Computed values

At the r2SCAN level, EuAl2Ge2 [No. 164] shows a mean imaginary part of the interband dielectric function from 800 to 2500 nm of 8.3.

At the r2SCAN level, BaTi2F11 [No. 46] shows an average Bader charge of Ba of 1.80 e, an average Bader charge of Ti of 2.54 e and an average Bader charge of F of -0.63 e.

At the r2SCAN level, HfMn4Pt15 [No. 123] shows a nearest-neighbour Mn–Pt distance of 2.75 Å, a minimum Pt–Pt interatomic distance of 2.76 Å and a nearest-neighbour Hf–Pt distance of 2.78 Å.

At the r2SCAN+rVV10 level, CsBaTmCl6 [No. 163] shows a valence-band hole effective mass within the ab plane of 18 m_0 and an effective mass of holes in the c direction of 9.3 m_0.

At the HSE06 level, UP2S6 [No. 84] shows a theoretical energy band gap of 2.51 eV.

At the r2SCAN+rVV10 level, Ba8N2S [C2/m] shows a Ba 5p PDOS per atom integrated over occupied states of 6.0, an occupied Ba 5p band center relative to the Fermi level of -14.27 eV, a N 2p PDOS per atom integrated over occupied states of 4.7, an occupied N 2p band center relative to the Fermi level of -2.13 eV, a S 3p PDOS per atom integrated over occupied states of 5.4 and an occupied S 3p band center relative to the Fermi level of -3.65 eV.

According to r2SCAN, Pt4Cu3 [No. 12] has a formation energy from the elements of -0.13 eV per atom.

According to r2SCAN, CeCuSn [P63/mmc] has a Bader volume averaged over Ce sites of 22.8 Å³, a Bader volume averaged over Cu sites of 19.2 Å³ and a Bader volume averaged over Sn sites of 31.2 Å³.

According to r2SCAN, NpTa2N4 [No. 63] has a theoretical energy band gap of 0.00 eV.

At the r2SCAN level, 2H-SiC [P63mc] shows an electron mass m* in the basal (ab) plane of 0.43 m_0 and an electron effective mass along the c axis of 0.26 m_0. Measurements on SiC (4H, P63mc) find an electron mass of 0.33 m_e (along c, 300 K). Measurements on SiC (6H, P63mc) find an electron mass of 0.43 m_e (in the basal plane).

According to r2SCAN+rVV10, C16H14N2O4Pb [No. 15] has an effective mass of holes at an angle of 8° to [10−1] of 2.2 m_0, an effective mass of holes at an angle of 18° to [101] of 6.8 m_0 and a mh* along b of 32 m_0.

According to r2SCAN, Mg6Ni16As7 [Fm-3m] has a reflectance trough wavelength of 390 nm and a R at the reflectance dip of 42 %.

At the r2SCAN level, Y6BiS4 [No. 63] shows an Y 4d PDOS per atom integrated over occupied states of 2.2, a Bi 6s PDOS per atom integrated over occupied states of 1.6, an occupied Bi 6s band center relative to the Fermi level of -11.57 eV, a Bi 6p PDOS per atom integrated over occupied states of 3.8, an occupied Bi 6p band center relative to the Fermi level of -3.15 eV and a S 3p PDOS per atom integrated over occupied states of 4.6.

According to r2SCAN, LaRh3Si2 [No. 74] has a modulus of elasticity in shear of 93.6 GPa, an elastic modulus (E) of 239 GPa, a transverse contraction ratio of 0.27, a crystallographic density Dx of 8.49 g/cm³, a hydrostatic bulk modulus of 175 GPa and a Ranganathan–Ostoja-Starzewski anisotropy index of 0.18.

At the r2SCAN level, LaTi4S8 [R-3m] shows an unscreened plasma frequency of 2.76 eV, a root-mean-square Fermi velocity of 3.58 ×10⁵ m/s, a ρλ of 24.5 ×10⁻¹⁶ Ω m², a minimum plasma frequency of 0.86 eV, a largest principal value of ωp of 3.33 eV and an electrical resistivity times electron mean free path (ρ·λ) for transport along the best axis of 16.9 ×10⁻¹⁶ Ω m².

According to r2SCAN, SrLaAuSn [No. 216] has a volume per atom of 29.9 A^3/atom.

According to r2SCAN+rVV10, ordered InSb0.25As0.75 [No. 215] has an In 5s PDOS per atom integrated over occupied states of 1.1, an occupied In 5s band center relative to the Fermi level of -5.89 eV, an In 5p PDOS per atom integrated over occupied states of 1.7, a Sb 5s PDOS per atom integrated over occupied states of 1.4, an occupied Sb 5s band center relative to the Fermi level of -9.16 eV and a Sb 5p PDOS per atom integrated over occupied states of 3.6.

According to HSE06, ordered Ca4As0.5P2.5 [No. 82] has a theoretical energy band gap of 0.00 eV.

According to r2SCAN+U, Sr2DyPuO6 [P21/c] has a nearest-neighbour Pu–O distance of 2.14 Å, a nearest-neighbour Dy–O distance of 2.25 Å and a nearest-neighbour Sr–O distance of 2.50 Å.

According to r2SCAN+rVV10, Na3CeNp2Te6 [No. 12] has a theoretical energy band gap of 0.78 eV.

According to r2SCAN+rVV10, CsPb2HgBr8 [No. 2] has a nearest-neighbour Hg–Br distance of 2.56 Å, a nearest-neighbour Pb–Br distance of 2.84 Å, a minimum Br–Br interatomic distance of 2.93 Å and a nearest-neighbour Cs–Br distance of 3.49 Å.

At the r2SCAN level, La5CO4 [No. 87] shows a volume per atom of 17.8 A^3/atom.

According to HSE06, Fe3V(PO4)6 [No. 146] has a theoretical band gap in one spin channel of 3.09 eV.

According to r2SCAN, Y3MgAu4 [No. 166] has a Bader volume averaged over Y sites of 15.0 Å³, a Bader volume averaged over Mg sites of 7.3 Å³ and a Bader volume averaged over Au sites of 30.8 Å³.

At the r2SCAN+U level, Np2BrCl5 [No. 6] shows a magnitude of the Np spin magnetic moment with spin-orbit coupling of 3.65 μB and a spin contribution to the total magnetic moment with SOC of 7.77 μB per formula unit.

According to r2SCAN+rVV10, Rb3PbCe2S6 [No. 12] has a DOS(EF) of 0.90 per eV per atom.

According to r2SCAN, Nb3Ru [Pm-3n] (remark: metallic, and in good metals electrons carry most of the heat) has an electronic thermal conductivity from the Wiedemann–Franz law at 300 K of 27 W m⁻¹ K⁻¹, a B/G of 2.77, a speed of longitudinal sound waves of 5.91 km s⁻¹, a speed of sound (transverse waves) of 2.92 km s⁻¹, a Debye sound velocity vD of 3.27 km s⁻¹, a Debye characteristic temperature of 379 K and a minimum lattice contribution to the thermal conductivity of 0.99 W m⁻¹ K⁻¹.

At the r2SCAN level, MgSn4 [No. 139] shows a zz component of the Mg electric-field-gradient tensor in its principal axis system of 2.03 ×10²¹ V/m², a quadrupole asymmetry parameter for magnesium of 0.00, a magnitude of the Mg quadrupole coupling constant of 9.77 MHz, a maximum magnesium nuclear quadrupole resonance (NQR) frequency of 2.93 MHz, a zz component of the Sn electric-field-gradient tensor in its principal axis system of -12.0 ×10²¹ V/m² and a quadrupole asymmetry parameter for tin of 0.75.

At the r2SCAN shifted to the HSE06 gap level, TlGeClF6 [P1] shows a long-wavelength index of refraction of 1.74, a high-frequency relative permittivity of 3.03, a refractive index at 589 nm of 1.81, a Δn(λ → ∞) of 0.287, a double refraction for 589 nm light of 0.357 and an Abbe number (νd) of 13.

At the r2SCAN+rVV10 level, ordered Hg0.75Cd0.25S [No. 121] shows a hydrostatic pressure coefficient of the energy gap of 24.3 meV/GPa, a theoretical dE_g/d ln V of -1.51 eV, a theoretical V(∂Eg^dir/∂V) of -1.51 eV and a hydrostatic bulk modulus of 62.2 GPa.

At the r2SCAN+rVV10 level, PtS6Br2 [No. 2] shows an electron DOS mass mde of 4.3 m_0, an electron effective density of states (Nc) at 300 K of 2.3e+20 cm^-3, an energy separation to the next conduction band of 0.36 eV, a mh of 1.2 m_0, a valence-band density-of-states effective mass of 1.3 m_0 and an effective valence band density of states (300 K) of 3.5e+19 cm^-3.

According to r2SCAN, Y4Ag3Zn [No. 25] has a Bader volume averaged over Y sites of 18.3 Å³, a Bader volume averaged over Ag sites of 31.1 Å³ and a Bader volume averaged over Zn sites of 28.5 Å³.